GaAm3O6 in Cmc21 was studied in r2SCAN meta-GGA, where its mean Ga Bader volume equals 9.4 Å³, its mean Am Bader volume equals 17.7 Å³ and its mean O Bader volume equals 13.9 Å³.

Within r2SCAN meta-GGA, Ag2Nb3TeS6 in Amm2 is found to have a mean Ag Bader volume of 21.5 Å³, a mean Nb Bader volume of 12.9 Å³, a mean Te Bader volume of 30.7 Å³ and a mean S Bader volume of 20.8 Å³.

Within r2SCAN+rVV10, C₁₅H₁₈O₅S₂ in Cc is found to have a mean C Bader volume of 8.5 Å³, a mean H Bader volume of 6.5 Å³, a mean O Bader volume of 18.5 Å³ and a mean S Bader volume of 6.9 Å³.

Within r2SCAN meta-GGA, Ga₂Cu₂Sc in Immm is found to have a mean Sc Bader volume of 11.6 Å³, a mean Cu Bader volume of 14.5 Å³ and a mean Ga Bader volume of 17.8 Å³.

Within r2SCAN meta-GGA, Pt₃La₂As in Fmmm is found to have a mean La Bader volume of 20.8 Å³, a mean Pt Bader volume of 24.5 Å³ and a mean As Bader volume of 21.7 Å³.

CaLaCuGa in F-43m was studied in r2SCAN meta-GGA, where its mean Ca Bader volume equals 14.7 Å³, its mean La Bader volume equals 24.9 Å³, its mean Cu Bader volume equals 26.7 Å³ and its mean Ga Bader volume equals 32.0 Å³.

IrRh₂V in Amm2 was studied in r2SCAN meta-GGA, where its mean V Bader volume equals 8.8 Å³, its mean Rh Bader volume equals 14.5 Å³ and its mean Ir Bader volume equals 16.3 Å³.

Within r2SCAN meta-GGA, CaNiAl3 in P21/m is found to have a mean Ca Bader volume of 14.4 Å³, a mean Ni Bader volume of 28.2 Å³ and a mean Al Bader volume of 15.7 Å³.

Within r2SCAN meta-GGA, VTiN₂ in P4/mmm is found to have a mean Ti Bader volume of 7.5 Å³, a mean V Bader volume of 7.9 Å³ and a mean N Bader volume of 10.9 Å³.

PaBe₂Rb₃O₆ in P3̄m1 was studied in r2SCAN meta-GGA, where its mean Rb Bader volume equals 26.2 Å³, its mean Be Bader volume equals 1.7 Å³, its mean Pa Bader volume equals 15.6 Å³ and its mean O Bader volume equals 17.7 Å³.

Within r2SCAN meta-GGA, GaNb₄Sb₂ in I4/mcm is found to have a mean Nb Bader volume of 16.5 Å³, a mean Ga Bader volume of 15.2 Å³ and a mean Sb Bader volume of 27.8 Å³.

Ca4As2Se in Fd-3m was studied in r2SCAN+rVV10, where its mean Ca Bader volume equals 16.7 Å³, its mean As Bader volume equals 50.2 Å³ and its mean Se Bader volume equals 59.9 Å³.

Within r2SCAN+rVV10, Sn5AsTe4 in I4 is found to have a mean Sn Bader volume of 25.1 Å³, a mean As Bader volume of 28.9 Å³ and a mean Te Bader volume of 36.3 Å³.

La4O4ICl3 in P4mm was studied in r2SCAN+rVV10, where its mean La Bader volume equals 19.3 Å³, its mean O Bader volume equals 12.9 Å³, its mean I Bader volume equals 41.5 Å³ and its mean Cl Bader volume equals 27.3 Å³.

La₂Ge in Pnma was studied in r2SCAN meta-GGA, where its mean La Bader volume equals 30.2 Å³ and its mean Ge Bader volume equals 34.2 Å³.

Within r2SCAN meta-GGA, Zn₃AgPd₄La₂ in P4̄m2 is found to have a mean La Bader volume of 22.2 Å³, a mean Pd Bader volume of 21.5 Å³, a mean Ag Bader volume of 20.1 Å³ and a mean Zn Bader volume of 15.1 Å³.

Within r2SCAN meta-GGA, Ni₁₄WNb in P4/mmm is found to have a mean Nb Bader volume of 11.8 Å³, a mean W Bader volume of 13.2 Å³ and a mean Ni Bader volume of 11.0 Å³.

Ni₃FeLa₂As₄ in P4̄m2 was studied in r2SCAN meta-GGA, where its mean La Bader volume equals 20.5 Å³, its mean Fe Bader volume equals 13.2 Å³, its mean Ni Bader volume equals 13.3 Å³ and its mean As Bader volume equals 19.7 Å³.

C₄H₂CdN₂O₂ in C2/c was studied in r2SCAN+rVV10, where its mean Cd Bader volume equals 15.7 Å³, its mean C Bader volume equals 7.9 Å³, its mean O Bader volume equals 15.0 Å³, its mean N Bader volume equals 11.3 Å³ and its mean H Bader volume equals 6.3 Å³.

Within r2SCAN meta-GGA, IrY₂Si₂ in C2/m is found to have a mean Y Bader volume of 16.0 Å³, a mean Ir Bader volume of 24.6 Å³ and a mean Si Bader volume of 20.7 Å³.

Within r2SCAN meta-GGA, Ga₃Zr₆C₂N in C2/m is found to have a mean Zr Bader volume of 13.9 Å³, a mean Ga Bader volume of 24.6 Å³, a mean C Bader volume of 14.4 Å³ and a mean N Bader volume of 12.7 Å³.

orthorhombic silicon diarsenide was studied in r2SCAN+rVV10, where its mean Si Bader volume equals 14.1 Å³ and its mean As Bader volume equals 27.9 Å³.

Within r2SCAN+rVV10, Rb6BaI8 in Fm-3m is found to have a mean Rb Bader volume of 30.8 Å³, a mean Ba Bader volume of 29.4 Å³ and a mean I Bader volume of 62.6 Å³.

Sn₄Co₄Ca₃ in I4̄3m was studied in r2SCAN meta-GGA, where its mean Ca Bader volume equals 14.9 Å³, its mean Co Bader volume equals 15.6 Å³ and its mean Sn Bader volume equals 30.7 Å³.